DFT results

cupric selenate (space group C2/c) was studied in PBEsol+DMFT, where its largest lasting moment of a d shell in the paramagnet equals 0.853 μB and its largest instantaneous moment of a d shell equals 0.938 μB.

Within PBEsol+DMFT, Ga substituting for Ti in Ti2C (space group I41/amd) (1 in 16) is found to have a largest lasting moment of a d shell in the paramagnet of 0.111 μB and a largest instantaneous moment of a d shell of 1.570 μB.

Within PBEsol+DMFT, FeRh₂In (space group Fm3̄m) is found to have a largest lasting moment of a d shell in the paramagnet of 3.046 μB and a largest instantaneous moment of a d shell of 3.157 μB.

Within PBEsol+DMFT, a neutral Au self-interstitial in Cs₂AuMnBr₆ (space group I4/mmm) (supercell of 30 atoms) is found to have a largest lasting moment of a d shell in the paramagnet of 4.683 μB and a largest instantaneous moment of a d shell of 4.721 μB.

Within PBEsol+DMFT, LaCoC (010) (space group P2₁/c) (t_film = 9.4 Å) is found to have a largest lasting moment of a d shell in the paramagnet of 0.157 μB, a largest instantaneous moment of a d shell of 1.460 μB and a mass enhancement of the quasiparticles of 1.176.

A substitutional vanadium impurity at the Ge site in LT-TiPtGe (x_V = 25%) was studied in PBEsol+DMFT, where its largest lasting moment of a d shell in the paramagnet equals 1.920 μB and its largest instantaneous moment of a d shell equals 2.531 μB.

The neutral O interstitial in Hf₃Ta₂NbC₆ (space group P1̄) (supercell of 24 atoms) was studied in PBEsol+DMFT, where its largest lasting moment of a d shell in the paramagnet equals 0.081 μB and its largest instantaneous moment of a d shell equals 1.654 μB.

Fe₃Pt₂Ni₅ (space group P4/mmm) was studied in PBEsol+DMFT, where its largest lasting moment of a d shell in the paramagnet equals 2.397 μB and its largest instantaneous moment of a d shell equals 2.693 μB.

Within PBEsol+DMFT, the neutral H interstitial in RbLiPdF₆ (space group P312) (supercell of 27 atoms) is found to have a largest lasting moment of a d shell in the paramagnet of 0.898 μB and a largest instantaneous moment of a d shell of 1.169 μB.

Within PBEsol+DMFT, a substitutional Ni impurity at the Si site (site 1 of 2) in β-B₃Si (1-in-8 replacement) is found to have a largest lasting moment of a d shell in the paramagnet of 0.021 μB and a largest instantaneous moment of a d shell of 0.669 μB.

Within PBEsol+DMFT, a sheet of CrMn₃Te₈ (space group R3̄m) (2-layer) is found to have a largest lasting moment of a d shell in the paramagnet of 3.243 μB and a largest instantaneous moment of a d shell of 3.478 μB.

Cu₃AgAl₄O₈ (space group R3̄m) was studied in PBEsol+DMFT, where its largest lasting moment of a d shell in the paramagnet equals 0.000 μB and its largest instantaneous moment of a d shell equals 0.343 μB.

cobalt(II) antimonate (101̄0) (space group P3̄1m) (t_film = 9.0 Å) was studied in PBEsol+DMFT (remark: not the ground state), where its largest lasting moment of a d shell in the paramagnet equals 2.955 μB and its largest instantaneous moment of a d shell equals 2.967 μB.

Y substituting for La (site 2 of 2) in La3Co2Ni4 (space group C2/m) (1 in 9) was studied in PBEsol+DMFT, where its largest lasting moment of a d shell in the paramagnet equals 0.435 μB and its largest instantaneous moment of a d shell equals 1.501 μB.

Within PBEsol+DMFT, V₂Sn₃Se₁₀ (space group C2/m) is found to have a largest lasting moment of a d shell in the paramagnet of 1.121 μB, a largest instantaneous moment of a d shell of 2.029 μB and a mass enhancement of the quasiparticles of 1.982.

Within PBEsol+DMFT, the (110) surface of Mn2FeAs (space group F-43m) (6.0 Å film) is found to have a largest lasting moment of a d shell in the paramagnet of 3.161 μB and a largest instantaneous moment of a d shell of 3.403 μB.

Within PBEsol+DMFT, a substitutional Ni impurity at the Bi site in rhombohedral BiAlO₃ (1-in-8 replacement) is found to have a largest lasting moment of a d shell in the paramagnet of 1.842 μB and a largest instantaneous moment of a d shell of 1.883 μB.

A substitutional Ta impurity at the Nb site in NbWV₂S₈ (space group P3m1) (1-in-4 replacement) was studied in PBEsol+DMFT, where its largest lasting moment of a d shell in the paramagnet equals 0.526 μB and its largest instantaneous moment of a d shell equals 1.821 μB.

HfFe₄Al (space group F4̄3m) was studied in PBEsol+DMFT, where its largest lasting moment of a d shell in the paramagnet equals 0.900 μB and its largest instantaneous moment of a d shell equals 1.961 μB.

Within PBEsol+DMFT, Ti₂Cu₃Si (101̄0) (space group P6₃/mmc) (t_film = 8.4 Å) is found to have a largest lasting moment of a d shell in the paramagnet of 0.812 μB, a largest instantaneous moment of a d shell of 1.806 μB and a mass enhancement of the quasiparticles of 1.526.

Within PBEsol+DMFT, IrCo₁₄Pt (space group P4/mmm) is found to have a largest lasting moment of a d shell in the paramagnet of 0.810 μB and a largest instantaneous moment of a d shell of 1.627 μB.

Within PBEsol+DMFT, Cu substituting for Fe in Co2FeAl (space group Fm-3m) (1 in 8) is found to have a largest lasting moment of a d shell in the paramagnet of 2.562 μB and a largest instantaneous moment of a d shell of 2.776 μB.

Ag₂Cr₂TiSe₆ (101̄1) (space group P3̄1m) (t_film = 8.3 Å) was studied in PBEsol+DMFT, where its largest lasting moment of a d shell in the paramagnet equals 3.270 μB and its largest instantaneous moment of a d shell equals 3.516 μB.

CaF2-type nickel disilicide was studied in PBEsol+DMFT, where its largest lasting moment of a d shell in the paramagnet equals 0.026 μB and its largest instantaneous moment of a d shell equals 0.975 μB.

Within PBEsol+DMFT, a substitutional Fe impurity at the Mo site (next to 4 Se and 2 Te) in TaMoSe₃Te (space group Pmm2) (x_Fe = 25%) is found to have a largest lasting moment of a d shell in the paramagnet of 0.230 μB and a largest instantaneous moment of a d shell of 1.803 μB.

Within PBEsol+DMFT, a substitutional Ni impurity at the Pt site in LaPtCu₄ (space group P6̄m2) (1-in-6 replacement) is found to have a largest lasting moment of a d shell in the paramagnet of 0.055 μB and a largest instantaneous moment of a d shell of 0.986 μB.

Within PBEsol+DMFT, a substitutional Zr impurity at the Sr site in SrCr₂P₂ (space group I4/mmm) (1-in-5 replacement) is found to have a largest lasting moment of a d shell in the paramagnet of 1.227 μB and a largest instantaneous moment of a d shell of 2.308 μB.

Within PBEsol+DMFT, MnFeCu₄Ga₆ (space group I4/mmm) is found to have a largest lasting moment of a d shell in the paramagnet of 0.927 μB, a largest instantaneous moment of a d shell of 2.102 μB and a mass enhancement of the quasiparticles of 1.565.

A substitutional Ta impurity at the vanadium site in Hf₂VN₃ (space group P3̄m1) (1-in-4 replacement) was studied in PBEsol+DMFT, where its largest lasting moment of a d shell in the paramagnet equals 1.475 μB and its largest instantaneous moment of a d shell equals 2.186 μB.

Within PBEsol+DMFT, MnIr₂Al₃ (101) (space group P4/mmm) (t_film = 11.2 Å) is found to have a largest lasting moment of a d shell in the paramagnet of 3.434 μB and a largest instantaneous moment of a d shell of 3.592 μB.

Within PBEsol+DMFT, Z phase (TaCrN) is found to have a largest lasting moment of a d shell in the paramagnet of 0.120 μB, a largest instantaneous moment of a d shell of 1.871 μB and a mass enhancement of the quasiparticles of 1.194.

Ru₂PtCuAl₂ (space group P4/mmm) was studied in PBEsol+DMFT, where its largest lasting moment of a d shell in the paramagnet equals 0.223 μB, its largest instantaneous moment of a d shell equals 1.466 μB and its mass enhancement of the quasiparticles equals 1.249.